DFT results

triclinic C6 Ta3 Ti2 V1 in P-1, No. 2, substitutional Nb impurity at the Ta site (site 2 of 2), 1 in 6; HSE06; density of electronic states g(E) within roughly 0.4 eV on either side of the Fermi level 0.269 states/eV per atom
trigonal Mo5 Ta1 in P-3m1, No. 164; MACE-MPA-0 (machine-learned potential); formation energy per atom -0.08 eV/atom
hexagonal Fe1 Ga1 Mo1 in P-62m, No. 189; SCAN+rVV10 (remark: doubtful: the average over energy may be far from the value at the Fermi level itself, and can even change the other way); density of electronic states g(E) within roughly 0.4 eV on either side of the Fermi level 0.506 states/eV per atom
rhombohedral Ge2 Mg1 O6 Sn1 in R3, No. 146; r²SCAN+SOC; theoretical smallest direct gap 3.313 eV
(101) tetragonal Co1 Cu1 Ni4 surface in P4/mmm, No. 123, 7.2 Å film; HSE06 (remark: doubtful: the cells may be in different spin or electronic states, so their differences needn't come from the stated change); density of electronic states g(E) within roughly 0.2 eV on either side of the Fermi level 0.251 states/eV per atom; near-EF spin polarization -8.46 %; maximum local spin moment 2.177 μB
monoclinic Hg2 Te5 Zn3 in Cm, No. 8, neutral Hg-on-Te antisite defect (site 3 of 5), 30-atom cell; HSE06 (remark: doubtful); theoretical largest energy gap near the Fermi level 0.560 eV
L21 ScAu2Al, substitutional Ga impurity at the Al site, 1 in 8; PBEsol; density of electronic states g(E) within roughly 0.4 eV on either side of the Fermi level 0.408 states/eV per atom
hexagonal C2 Ge1 Nb4 Sb1 in P-6m2, No. 187, substitutional Si impurity at the Ge site, 1 in 4; HSE06; density of electronic states g(E) within roughly 0.4 eV on either side of the Fermi level 0.371 states/eV per atom
monoclinic Be2 Cd1 S3 in Cc, No. 9; HSE06; hole effective mass (harmonic mean over directions) 0.581 m₀
orthorhombic Co4 Mo4 Ti7 V1 in Amm2, No. 38, middle pair; r2SCAN; density of electronic states g(E) within roughly 0.4 eV on either side of the Fermi level 0.768 states/eV per atom; pair interaction energy E_int (negative values indicate attraction) 0.046 eV
orthorhombic Ga4 P3 Sb1 in Amm2, No. 38, substitutional Bi impurity at the Sb site, 1 in 4; PET-MAD-S 1.6 (machine-learned potential); substitution energy 0.75 eV
BiAsTe3 in P21/m; SevenNet-l3i5 (machine-learned potential) (remark: without LO-TO splitting); highest Γ-point phonon frequency 168 cm^-1
BaRh2Sb in R-3m; PBEsol; average volume per atom 23.9 Å3/atom
(10-11) rhombohedral Au4 Zn1 surface in R-3m, No. 166, 10.0 Å film; TM; density of electronic states g(E) within roughly 0.2 eV on either side of the Fermi level 0.312 states/eV per atom
A-site-ordered perovskite YMn3Al4O12; PBE0 (remark: not the ground state); theoretical largest energy gap near the Fermi level 5.037 eV; theoretical HOMO-LUMO energy gap ΔEHL 5.037 eV; maximum local spin moment 3.826 μB
tetragonal Ag1 Ni11 Sb3 Zn1 in P4mm, No. 99; r²SCAN+rVV10; density of electronic states g(E) within roughly 0.4 eV on either side of the Fermi level 0.735 states/eV per atom
La2CoCuC in P4/mmm, neutral Co vacancy, 30-atom cell; HSE06; density of electronic states g(E) within roughly 0.4 eV on either side of the Fermi level 0.493 states/eV per atom
(100) tetragonal Ga1 Rh2 V1 surface in I4/mmm, No. 139, 5.9 Å film; SOGGA; work function φ 4.48 eV
Ca2PdAu in Cmmm; SevenNet-0 (machine-learned potential); bulk modulus B 51 GPa
tetragonal In2 Sn1 Te1 in I-42d, No. 122, substitutional Ge impurity at the Sn site, 1 in 8; PBEsol; cell length a 6.622 Å; lattice parameter c 12.99 Å; mean dopant-site bond length (CN = 4) 2.646 Å; change in cell volume per atom -1.288 %
(110) cubic Rh1 Sb1 Zn1 surface in F-43m, No. 216, 12.8 Å film; MVS; work function φ 4.63 eV
(10-10) beta2-Na2ThF6 surface, 15.6 Å film; HSE06; electron affinity 0.84 eV
TaMo10 in C2/m, (100) surface, 16.8 Å film; r²SCAN+SOC; γ_surf 3.48 J/m²
trigonal Al5 As4 Ga1 Sb2 in P3m1, No. 156, neutral Sb-on-As antisite defect (site 3 of 4), 48-atom cell, from the pure elements; r2SCAN; E_f 0.83 eV
A15 triniobium germanide; PET-OMat-S (machine-learned potential); longitudinal acoustic velocity (polycrystalline average) 5.383 km s⁻¹; transverse elastic wave velocity in the polycrystal 2.727 km s⁻¹; θD from the mean sound velocity 352.0 K [lab value: longitudinal speed of sound 5.78 km/s (300 K), transverse speed of sound 2.9 km/s (300 K), Debye temperature 302 K (calorimetric, crystalline, low-temperature limit)]
Ca2CdSb2 in Cmc21, (100) surface, 9.2 Å film; r2SCAN; γ_surf 0.81 J/m²
tetragonal Cu1 Ga1 Hg2 Te4 in I-4, No. 82, substitutional Zn impurity at the Cu site, 1 in 5; SevenNet-l3i5 (machine-learned potential); substitution energy -0.49 eV
orthorhombic Al7 Au1 La2 in C222, No. 21, substitutional Zn impurity at the Al site (site 5 of 5), 1 in 21; PBEsol; density of electronic states g(E) within roughly 0.4 eV on either side of the Fermi level 0.323 states/eV per atom
rhombohedral Al2 C1 N1 O1 Sc1 in R-3m, No. 166, substitutional As impurity at the O site, 1 in 8; PBEsol; substitution energy 7.96 eV
Ca1 Cu4 Zn2, (101) film, about 8 Å thick (on the ordered crystal's own axes), with Au for the outermost Cu; SCAN+rVV10 (remark: doubtful); density of electronic states g(E) within roughly 0.2 eV on either side of the Fermi level 0.313 states/eV per atom
EuGe2-type barium silicide, substitutional Na impurity at the Ba site, 16.7% Na; HSE06; density of electronic states g(E) within roughly 0.4 eV on either side of the Fermi level 0.212 states/eV per atom
La2Ga2Te2SeS in Pm; r2SCAN (remark: doubtful); me* 0.49 m₀